Simulation summary

| Formula | Symmetry | Theory | Result |
|---|---|---|---|
| PtPbAsO6 | No. 149 | DFT (PBEsol) | single-crystal elastic constant C33 83.61 GPa; single-crystal elastic constant C44 51.61 GPa; Poisson's ratio (Voigt–Reuss–Hill average) 0.270; polycrystalline longitudinal sound velocity 4.517 km s⁻¹; transverse wave speed cT in a polycrystalline solid 2.534 km s⁻¹; Debye temperature from elastic constants 360.1 K |
| BaBi2O6 | No. 162 | DFT (PBEsol) | single-crystal elastic constant C33 79.61 GPa; single-crystal elastic constant C44 29.67 GPa; Poisson's ratio (Voigt–Reuss–Hill average) 0.319; polycrystalline longitudinal sound velocity 4.090 km s⁻¹; transverse wave speed cT in a polycrystalline solid 2.107 km s⁻¹; Debye temperature from elastic constants 271.4 K |
| In2Al4N5P | No. 156 | HSE06 hybrid DFT | single-crystal elastic constant C33 295.6 GPa; single-crystal elastic constant C44 54.49 GPa; Poisson's ratio (Voigt–Reuss–Hill average) 0.310; Vickers hardness (empirical model) 10.11 GPa; polycrystalline longitudinal sound velocity 7.324 km s⁻¹; transverse wave speed cT in a polycrystalline solid 3.846 km s⁻¹ |
| hafnium germanate | No. 141 | DFT (PBEsol) | single-crystal elastic constant C33 457.2 GPa; single-crystal elastic constant C44 90.34 GPa; largest normal-mode wavenumber at the simulation cell's Brillouin-zone center 892.5 cm^-1; Poisson's ratio (Voigt–Reuss–Hill average) 0.315; polycrystalline longitudinal sound velocity 6.646 km s⁻¹; transverse wave speed cT in a polycrystalline solid 3.453 km s⁻¹ |
| TaMo2W3 | No. 123 | DFT (PBEsol) | single-crystal elastic constant C33 489.1 GPa; single-crystal elastic constant C44 116.0 GPa; Drude ħω_p (rms average over x, y and z) 7.204 eV; unscreened plasma energy in the basal plane 7.296 eV; c-axis Drude plasma frequency 7.016 eV; ρ × λ (directional average) 8.412 10⁻¹⁶ Ω m² |
| K5NaO2Po | P4/mmm | DFT (PBEsol) | single-crystal elastic constant C33 29.33 GPa; single-crystal elastic constant C44 6.09 GPa; Poisson's ratio (Voigt–Reuss–Hill average) 0.316; polycrystalline longitudinal sound velocity 3.393 km s⁻¹; transverse wave speed cT in a polycrystalline solid 1.762 km s⁻¹; Debye temperature from elastic constants 186.1 K |
| ZnTaN2 | No. 141 | DFT (PBEsol) | single-crystal elastic constant C33 389.4 GPa; single-crystal elastic constant C44 99.36 GPa; Poisson's ratio (Voigt–Reuss–Hill average) 0.297; polycrystalline longitudinal sound velocity 6.264 km s⁻¹; transverse wave speed cT in a polycrystalline solid 3.366 km s⁻¹; Debye temperature from elastic constants 516.1 K |
| CaSc2In3 | No. 123 | DFT (PBEsol) | single-crystal elastic constant C33 67.60 GPa; single-crystal elastic constant C44 52.73 GPa; Drude ħω_p (rms average over x, y and z) 3.256 eV; unscreened plasma energy in the basal plane 3.605 eV; c-axis Drude plasma frequency 2.410 eV; ρ × λ (directional average) 19.32 10⁻¹⁶ Ω m² |
| TaNbCu3Al3 | No. 99 | HSEsol | single-crystal elastic constant C33 212.4 GPa; single-crystal elastic constant C44 76.52 GPa; Poisson's ratio (Voigt–Reuss–Hill average) 0.294; polycrystalline longitudinal sound velocity 5.600 km s⁻¹; transverse wave speed cT in a polycrystalline solid 3.026 km s⁻¹; Debye temperature from elastic constants 412.9 K |
| YSc2GaO | P4/mmm | DFT (PBEsol) | single-crystal elastic constant C33 209.8 GPa; single-crystal elastic constant C44 50.97 GPa; Drude ħω_p (rms average over x, y and z) 3.834 eV; unscreened plasma energy in the basal plane 3.765 eV; c-axis Drude plasma frequency 3.967 eV; ρ × λ (directional average) 13.38 10⁻¹⁶ Ω m² |
| Sn2Pb5Si | P3m1 | DFT (PBEsol) | single-crystal elastic constant C33 60.96 GPa; single-crystal elastic constant C44 9.87 GPa; Poisson's ratio (Voigt–Reuss–Hill average) 0.354; polycrystalline longitudinal sound velocity 2.611 km s⁻¹; transverse wave speed cT in a polycrystalline solid 1.241 km s⁻¹; Debye temperature from elastic constants 125.3 K |
| CaRu2Sb2 | No. 139 | DFT (PBEsol) | single-crystal elastic constant C33 154.9 GPa; single-crystal elastic constant C44 28.69 GPa; Drude ħω_p (rms average over x, y and z) 3.584 eV; unscreened plasma energy in the basal plane 3.153 eV; c-axis Drude plasma frequency 4.318 eV; ρ × λ (directional average) 21.30 10⁻¹⁶ Ω m² |